DFT results

| formula | space group | system | theory | remark | result |
|---|---|---|---|---|---|
| vanadium tungsten germanide VWGe$_{4}$ | C2/m, #12 | (110)-oriented surface, t$_{film}$ = 6.1 Å | r2SCAN | - | density of states within about 0.2 eV of the Fermi level 0.486 states/eV per atom |
| actinium copper oxide Ac$_{2}$Cu$_{2}$O$_{5}$ | C2/m, #12 | (110)-oriented surface, t$_{film}$ = 7.8 Å | HSE06 | doubtful: it includes the strain energy of another functional's geometry | surface energy 0.66 J/m2 |
| W5Mo3 | Pmm2 | - | PBEsol | - | density of states within about 0.4 eV of the Fermi level 0.541 states/eV per atom |
| Mn-Fe-Ni compound MnFe$_{2}$Ni | P3m1, #156 | (11$\bar{2}$0)-oriented surface, t$_{film}$ = 3.7 Å | HSE06 | doubtful: the cells may differ in a second way, such as a distortion that only some of them made, so their differences needn't come from the stated change | work function 3.55 eV |